Relaxed structures from a DFT study of the aqueous equilibrium [Ge(OH)5]⁻ + C4H6O5 ⇌ [Ge(C4H4O5)(OH)3]⁻ + 2 H2O; ligand, in any protonation state: L-malate

They can include metastable forms and fragments. Learned potentials proposed many of the starting structures.

A dissolved species (4 C, 1 Ge, 7 H and 8 O atoms, charge -1, singlet), relaxed in B3LYP-D4 in a continuum of water:
20
pbc="F F F"
Ge -1.074 -0.94 -1.098
O 0.493 -0.29 -0.387
C 0.617 -0.239 1.025
C 0.728 1.218 1.502
C 1.801 2.031 0.803
O 1.989 1.791 -0.491
O 2.443 2.905 1.364
C -0.593 -0.923 1.668
O -1.491 -1.304 0.823
O -0.672 -1.073 2.888
H 1.517 -0.801 1.327
H 0.915 1.255 2.582
H -0.226 1.737 1.304
O -2.597 0.019 -1.12
O -0.59 -0.456 -2.807
O -1.204 -2.723 -1.339
H 1.413 1.017 -0.764
H -2.714 0.425 -1.994
H 0.321 -0.718 -3.01
H -1.078 -2.931 -2.278

A dissolved species (4 C, 1 Ge, 7 H and 8 O atoms, charge -1, singlet), relaxed in B3LYP-D4 in a continuum of water:
20
pbc="F F F"
Ge 0.639 0.763 0.472
O 0.566 -0.147 -1.138
C -0.655 -0.85 -1.212
C -0.572 -2.156 -0.408
C -0.153 -2.008 1.051
O 0.303 -0.862 1.482
O -0.236 -2.978 1.808
C -1.772 0.046 -0.653
O -1.336 0.944 0.174
O -2.958 -0.112 -0.945
H -0.891 -1.083 -2.261
H -1.528 -2.7 -0.432
H 0.178 -2.809 -0.884
O 2.458 0.673 0.525
O 0.492 1.865 1.911
O 0.729 2.551 -0.742
H 2.804 1.226 1.241
H -0.435 2.086 2.084
H 1.373 3.203 -0.416
H 0.995 2.347 -1.655

A dissolved species (4 C, 1 Ge, 5 H and 7 O atoms, charge -1, singlet), relaxed in B3LYP-D4 in a continuum of water:
17
pbc="F F F"
Ge 0.379 0.827 1.113
O 1.328 -0.454 0.202
C 0.76 -0.561 -1.093
C -0.579 -1.317 -1.029
C -1.649 -0.762 -0.094
O -1.329 0.131 0.832
O -2.803 -1.161 -0.175
C 0.541 0.861 -1.629
O 0.38 1.725 -0.674
O 0.486 1.125 -2.828
H 1.45 -1.096 -1.76
H -0.375 -2.343 -0.68
H -1.027 -1.405 -2.029
O 0.832 0.174 2.746
O 0.217 2.506 1.724
H 1.08 -0.762 2.684
H 0.309 2.513 2.69

A dissolved species with 12 outer waters (4 C, 1 Ge, 31 H and 20 O atoms, charge -1, singlet), relaxed in B3LYP-D4 in a continuum of water:
56
pbc="F F F"
Ge -1.246 -1.145 -0.678
O 0.169 -0.385 0.206
C 0.066 -0.241 1.601
C -0.115 1.244 1.971
C 1.155 2.003 1.671
O 1.34 2.516 0.485
O 2.044 2.113 2.525
C -1.104 -1.085 2.117
O -1.777 -1.67 1.194
O -1.35 -1.169 3.328
H 0.979 -0.635 2.08
H -0.315 1.33 3.046
H -0.962 1.653 1.403
O -2.885 -0.401 -0.739
O -0.711 -0.389 -2.282
O -1.092 -2.89 -1.041
H 0.605 2.355 -0.225
H -3.05 0.04 -1.598
H 0.127 -0.758 -2.643
H -0.841 -3.067 -1.984
O -3.965 0.987 1.427
H -3.573 0.481 0.681
H -4.036 0.342 2.161
O 1.943 0.575 4.861
H 2.625 0.943 5.442
H 1.971 1.14 4.058
O 4.645 0.531 -0.491
H 4.643 1.083 -1.288
H 4.641 1.174 0.262
O -0.229 2.243 -1.483
H -1.147 2.605 -1.46
H -0.336 1.31 -1.788
O 2.58 -1.264 -0.675
H 1.759 -0.838 -0.33
H 3.309 -0.606 -0.561
O 1.677 -1.515 -3.189
H 2.13 -1.43 -2.305
H 2.226 -1.039 -3.828
O -2.862 0.817 -3.346
H -3.353 0.331 -4.025
H -2.002 0.344 -3.22
O 1.38 -3.768 0.071
H 0.497 -3.51 -0.271
H 1.94 -2.993 -0.13
O -2.877 3.015 -1.663
H -3 3.851 -2.137
H -3.027 2.315 -2.337
O -4.086 -0.828 3.621
H -4.57 -1.636 3.394
H -3.136 -1.085 3.589
O 4.628 2.315 1.59
H 3.714 2.303 1.961
H 5.2 2.029 2.318
O -0.16 -3.524 -3.539
H -0.743 -3.273 -4.271
H 0.555 -2.846 -3.538

A dissolved species with 12 outer waters (4 C, 1 Ge, 31 H and 20 O atoms, charge -1, singlet), relaxed in B3LYP-D4 in a continuum of water:
56
pbc="F F F"
Ge 0.418 0.085 -0.399
O 0.206 -0.954 -1.924
C -1.092 -1.5 -1.97
C -1.154 -2.781 -1.13
C -0.684 -2.62 0.308
O -0.169 -1.493 0.698
O -0.807 -3.567 1.098
C -2.083 -0.454 -1.434
O -1.533 0.435 -0.671
O -3.289 -0.488 -1.69
H -1.367 -1.73 -3.009
H -2.171 -3.201 -1.111
H -0.507 -3.539 -1.598
O 2.199 -0.328 -0.289
O 0.432 1.101 1.122
O 0.693 1.673 -1.537
H 2.604 0.073 0.494
H -0.445 1.287 1.511
H 0.465 2.584 -1.159
H 1.522 1.711 -2.11
O 0.114 3.451 4.053
H 0.627 3.047 4.769
H 0.735 3.503 3.288
O -4.303 -2.555 -3.253
H -3.947 -1.811 -2.715
H -5.075 -2.184 -3.706
O 3.669 -2.109 -1.705
H 3.169 -1.469 -1.135
H 4.598 -1.85 -1.62
O -2.415 2.867 0.378
H -2.254 2.038 -0.119
H -2.264 2.581 1.306
O -1.855 -5.971 0.228
H -1.687 -6.594 0.95
H -1.48 -5.115 0.544
O 2.182 -0.965 -3.783
H 2.836 -1.438 -3.221
H 1.375 -0.977 -3.212
O 1.563 3.463 1.708
H 2.532 3.47 1.682
H 1.288 2.546 1.443
O -0.915 -0.844 3.404
H -0.021 -0.542 3.671
H -0.761 -1.132 2.481
O -1.775 1.781 2.885
H -1.122 2.33 3.379
H -1.588 0.848 3.142
O 2.731 1.624 -3.176
H 3.593 1.652 -2.733
H 2.616 0.677 -3.463
O -0.045 3.979 -0.534
H -0.915 3.68 -0.167
H 0.546 4.033 0.247
O 1.733 0.186 3.37
H 1.929 0.981 3.887
H 1.344 0.527 2.528
